fluorite-type CrO2 (Fm-3m); PBEsol; min. optical phonon freq. at Γ (imag. as negative): 385.5 cm^-1
scheelite calcium wolframate, +1.12% [110]/[001] shear strain; HSE06; min. optical phonon freq. at Γ (imag. as negative): 84.69 cm^-1